Computed values

V$_{8}$CuO$_{20}$ in P$\bar{1}$, triclinic / r2SCAN meta-GGA / volume: 12.4 Å³/atom
ScNi4Si2 in P42/mnm, (301) surface, no spin / r2SCAN meta-GGA / surface energy: 2.13 J/m2
PtSbS in P2$_{1}$3, cubic, (100) surface / r²SCAN+rVV10 / surface energy: 0.58 J/m2
Sr2AgF7 in P-1 / r2SCAN meta-GGA / calculated least direct gap: 1.45 eV